First-principles data

HfTa3Pd2Si4 in Cm
functional: DFT (r2SCAN)
average distance d$_{avg}$ from Hf to the 15 nearest atoms: 2.992 angstrom
average distance d$_{avg}$ from Ta to the 15 nearest atoms: 2.982 angstrom